Simulation summary

We ran PBEsol ΔSCF on HSE06 geometries on a Si atom (bonded to 3 O at 1.60 to 1.61 Å and 1 Cl at 2.02 Å; bonded to the added Cl; 3.8 Å into the amorphous SiO2 from the interface) at an O dangling bond (backed by one Si) with Cl in place of the O (charge 0; 4.0 Å into the amorphous SiO2 from the interface) in a stack of SiO$_{2}$/Si(001) (remark: atoms' shifts narrowly missed their lab check; one small model of the interface; the frozen core made Si's shifts 12% too large in test molecules) and found that its XPS binding-energy shift of Si 2p from the same atom's defect-free value is 0.35 eV, its initial-state contribution to the Si 2p core-level shift relative to the same atom without the defect is 0.59 eV and its contribution of final-state screening to the silicon 2p XPS shift compared with the same atom without the defect is -0.24 eV.